Computed values

According to LC-ωPBE-D3(BJ)/SMD//B3LYP-D4 with no outer waters, the binding of C2O4²⁻ to [Ba(H2O)9]²⁺ yielding [Ba(C2O4)(H2O)8] + H2O in aqueous solution (ligand, in any protonation state: oxalate) (remark: the same calculation in ωB97M-V/SMD missed its lab check; the method's mean absolute error on like measurements is 8.8 log units) has a log K for binding at 25 °C of 3.0.
At the PBE0-D3(BJ)/SMD//B3LYP-D4 with 12 explicit outer waters level, the inner-sphere complexation of [HfF2(H2O)6]²⁺ with F⁻ in water to give [HfF3(H2O)5]⁺ and H2O (remark: the same calculation in ωB97M-V/SMD missed its lab check; the method's mean absolute error on like measurements is 2.2 log units) shows a log K for binding at 25 °C of 8.4.
At the PBE0-D3(BJ)/SMD//B3LYP-D4 with 12 explicit outer waters level, the ligand substitution reaction [Au(H2O)4]³⁺ + C2H3N3 → [Au(C2H3N3)(H2O)3]³⁺ + H2O in water (ligand, in any protonation state: 1,2,4-triazole) (remark: the same calculation in ωB97M-V/SMD missed its lab check; the method's mean absolute error on like measurements is 2.2 log units) shows a log K for binding at 25 °C of 8.8.
According to PBE0-D3(BJ)/SMD//B3LYP-D4 with 12 explicit outer waters, the substitution equilibrium [Bi(H2O)8]³⁺ + F⁻ ⇄ [BiF(H2O)7]²⁺ + H2O in aqueous medium (remark: the same calculation in ωB97M-V/SMD missed its lab check; the method's mean absolute error on like measurements is 2.2 log units) has a log K for binding at 25 °C of 3.3.